First-principles data

Mg3ZnSeTe3 [R3m] by r²SCAN (remark: without LO-TO splitting) → highest zone-center phonon frequency 308 cm⁻¹
rhombohedral Zn7S2Se3Te2 [R3m] by PET-MAD-S 1.6+D3(BJ) (machine-learned potential) → volume 23.0 Å³ per atom
tetragonal NiAuMn [I4mm] by r²SCAN (remark: not the ground state) → lowest optical phonon at the zone centre (negative if imaginary) 137.6 cm⁻¹
In3Ga3Al2Sb8 [R3m] by PBEsol → volume 31.0 Å³ per atom
tetragonal Zn2Cu2La [I4/mmm], +3% biaxial strain in the (110) plane by HSE06 (remark: without LO-TO splitting) → highest zone-center phonon frequency 165 cm⁻¹
GeS2 [I-42d], -2.4% uniaxial strain along [110] by r²SCAN → theoretical band gap 2.91 eV [experiment: unstrained GeS2 (amorphous): optical gap 3.07 eV]
orthorhombic Ga3CuMg2 [Pmm2] by r²SCAN → density of states within about 0.2 eV of the Fermi level 0.305 states/eV per atom
monoclinic VZr2N3 [C2/m] by AM05 → net magnetic moment 0.23 μB per atom
tetragonal MnBaP [P4/nmm] by SevenNet-0 (machine-learned potential) (remark: without LO-TO splitting) → highest zone-center phonon frequency 321 cm⁻¹
tetragonal Ni2IrMgC [P4/mmm] by r²SCAN → resistivity at 300 K 35.9 μΩ cm
triclinic In3AlN2PAs [P1], -2% uniaxial strain along [001] by PBEsol (remark: doubtful: the gap is so narrow that the bands may be crossed or inverted) → theoretical band gap 0.14 eV
orthorhombic IrTi3 [Cmcm] by PBEsol → bulk modulus 177 GPa
rutile iridium oxide by HISS+SOC → lowest optical phonon at the zone centre (negative if imaginary) -91.55 cm⁻¹
RhLiCu4 [F-43m] by LAK → formation energy 0.03 eV per atom
trigonal SnTi2S5Se [P3m1], on the lattice of Hf2SnS5Se by HSE06+D3(BJ) → theoretical smallest direct gap 0.823 eV
tetragonal FeTa5 [P4/mmm] by HSE12s (remark: doubtful: it relaxed to a cell whose proportions differ from the given one's by over 8%) → lowest optical phonon at the zone centre (negative if imaginary) 74.55 cm⁻¹